Simulation summary

amorphous oxide of In and Zn in the atomic ratio 1:1, Zn atom (bonded to 4 O at 1.93 to 2.05 Å), defect-free, melt-quenched sample 5; r2SCAN (remark: such values missed their lab check; a learned potential made the glass); C_Q (e²qQ/h) of ⁶⁷Zn: 16.8 MHz; quadrupolar asymmetry parameter ηQ: 0.45
amorphous InGaZnO_x (In/Ga/Zn molar ratio 2/1/3), Zn atom (bonded to 4 O; 3.00 Å from the defect) at interstitial H (charge -1; as a hydroxyl; nearest metals Zn at 2.4 Å, Ga at 2.4 Å, In at 2.6 Å, In at 2.8 Å and Zn at 3.0 Å); HSE06 on r2SCAN geometries (remark: such values missed their lab check; a learned potential made the glass; metals trap two of the electrons, and in HSE06 such forms are almost never as stable as charge +1); C_Q (e²qQ/h) of ⁶⁷Zn: -26.4 MHz
amorphous oxide of In and Zn in the atomic ratio 2:1, Zn atom (bonded to 5 O at 1.95 to 2.39 Å), defect-free, melt-quenched sample 5; HSE06 on r2SCAN geometries (remark: such values missed their lab check; a learned potential made the glass); C_Q (e²qQ/h) of ⁶⁷Zn: -36.4 MHz
amorphous InGaZnO_x (In/Ga/Zn molar ratio 1/3/6), Zn atom (with a share of the trapped electrons; neighbours O at 1.98, 2.04 and 2.18 Å; nearest metal Ga at 2.61 Å; 1.67 Å from the defect) at an O vacancy (charge 0; the missing O was bonded to 1 Ga and 3 Zn; nearest metals Ga at 1.6 Å, Zn at 1.7 Å, Zn at 1.8 Å, Zn at 2.7 Å and Zn at 3.0 Å); HSE06 on r2SCAN geometries (remark: such values missed their lab check; a learned potential made the glass); C_Q (e²qQ/h) of ⁶⁷Zn: 18.3 MHz; quadrupolar asymmetry parameter ηQ: 0.68
amorphous Ga-Zn oxide (Ga:Zn = 5:1), Zn atom (bonded to 4 O at 1.96 to 2.07 Å), defect-free, quenched sample 8; HSE06 on r2SCAN geometries (remark: such values missed their lab check; a learned potential made the glass; the sign means little, as η is near 1); C_Q (e²qQ/h) of ⁶⁷Zn: -18.1 MHz
amorphous InGaZnO_x (In/Ga/Zn molar ratio 1/1/4), Zn atom (bonded to 4 O; 3.89 Å from the defect) at interstitial H (charge -1; as H on metal; nearest metals Zn at 1.7 Å, In at 2.0 Å, Zn at 2.8 Å, In at 3.3 Å and Zn at 3.4 Å); LAK on r2SCAN geometries (remark: such values missed their lab check; a learned potential made the glass; usually not the lowest form at this charge); C_Q (e²qQ/h) of ⁶⁷Zn: 21.6 MHz
amorphous In-Ga-Zn oxide (In:Ga:Zn = 2:3:1), Zn atom (bonded to 4 O; to 3 O without the defect; 2.38 Å from the defect) at interstitial H (charge -1; as a hydroxyl; nearest metals Zn at 2.4 Å, Zn at 2.5 Å, In at 2.6 Å, Ga at 2.9 Å and Ga at 3.3 Å); HSE06 on r2SCAN geometries (remark: such values missed their lab check; a learned potential made the glass; metals trap two of the electrons, and in HSE06 such forms are almost never as stable as charge +1; includes a lasting rearrangement of the glass); C_Q (e²qQ/h) of ⁶⁷Zn: 29.0 MHz
amorphous oxide of Ga and Zn in the atomic ratio 1:1, Zn atom (bonded to 4 O; to 3 O without the defect; 3.96 Å from the defect) at an O vacancy holding two H (charge +2; as one H on metal and a hydroxyl; the missing O was bonded to 2 Ga and 1 Zn; nearest metals Zn at 1.7 Å, Ga at 1.8 Å, Ga at 3.0 Å, Ga at 3.1 Å and Ga at 3.6 Å); r2SCAN (remark: such values missed their lab check; a learned potential made the glass; includes a lasting rearrangement of the glass); C_Q (e²qQ/h) of ⁶⁷Zn: -28.9 MHz; quadrupolar asymmetry parameter ηQ: 0.81